Simulation summary

compound; space group; case; method; remark; result
K2ReI6 (dipotassium hexaiodorhenate); Fm-3m, no. 225; -; r2SCAN meta-GGA; doubtful: it includes the strain energy of another functional's geometry; ΔEf -0.95 eV per atom
ordered Sn0.5Ge0.5O2; Cmmm, no. 65; -; TPSS; -; mean atomic volume 11.0 Å³/atom
Hf3Si3N8; P-6, no. 174; -; DFT (PBE); doubtful: it includes the strain energy of another functional's geometry; ΔEf -1.22 eV per atom
Ag3Sb; Pmm2, no. 25; (001) plane strained biaxially by +1%; DFT (PBE); -; "near-Fermi-level density of states (DOS, window half-width ≈ 0.2 eV) 0.301 states/eV per atom; Fermi velocity averaged over the Fermi surface 9.276 10⁵ m/s"